## O vacancy–S complex in the interface region of SiO₂ on Si(001), model no. 2, 0.8 Å from interface 1 on the Si side
r2SCAN results
remark: one site in one model; not checked against measurements
passivation reaction energy (negative if exothermic) exchanging atoms with orthorhombic S8 (Fermi level at mid-gap of Si): -1.23 eV
reaction energy for defect + H₂S → passivated defect + H₂ (negative if exothermic), Fermi level at midgap of Si: -0.95 eV

## N vacancy with added S near the Al₂O₃/GaN(0001) interface, in the GaN, 1.5 Å away from interface 1 with Al₂O₃, gallium face (0001)
HSE06 results
remark: one site in one model; the defect moves or rebonds away from this site; includes a wider rearrangement of the stack; not checked against measurements
passivation reaction energy (negative if exothermic) exchanging atoms with orthorhombic S8 (Fermi level at mid-gap of GaN): -1.31 eV
passivation reaction energy (negative if exothermic) from H2S, releasing H2 (Fermi level at mid-gap of GaN): -0.89 eV